Simulation summary

* Si3N4, (0001) thin film, about 7 Å thick, with Sb for the outermost N: HSE06@PBE VBM depth below vacuum 5.71 eV
* BaAlSi (space group P-6m2, No. 187): DFT-PBEsol mean density of states in a window of roughly ±0.4 eV centred on E_F 0.544 states/eV per atom